{"formula": "molybdenum ditelluride", "case": "As-on-Te substitution in a sheet, 12.5% As doping", "xc": "PBEsol", "remark": "doubtful", "work function φ [eV]": 5.1}
{"formula": "ZrSeTe", "sg": "No. 156", "case": "2D sheet, 3L", "xc": "PBE+D3(BJ)", "remark": "doubtful", "work function φ [eV]": 4.9}
{"formula": "C40 niobium disilicide(0001) slab", "sg": "No. 180", "case": "film 8.8 angstroms in thickness", "xc": "RPBE", "work function φ [eV]": 3.9, "expt.": "NbSi2 (P6222): work function = 4.18 eV (298 K)"}
{"formula": "Pt4O4SeS3", "sg": "No. 156", "case": "2D sheet, 2L", "xc": "rVV10", "remark": "doubtful", "work function φ [eV]": 4.5}
{"formula": "chromium tantalate(010) slab", "sg": "No. 65", "case": "film 9.8 angstroms in thickness", "xc": "PBE", "work function φ [eV]": 5.4}
{"formula": "CuSnO2", "sg": "P4mm", "case": "sheet, 3 layers", "xc": "LDA+U", "remark": "doubtful", "work function φ [eV]": 5.4}
{"formula": "NbTiO4(100) slab", "sg": "No. 65", "case": "film 6.6 angstroms in thickness", "xc": "r2SCAN", "work function φ [eV]": 4.7}
{"formula": "TiZrSi2(010) slab", "sg": "No. 31", "case": "film 6.8 angstroms in thickness", "xc": "PBEsol", "work function φ [eV]": 2.7}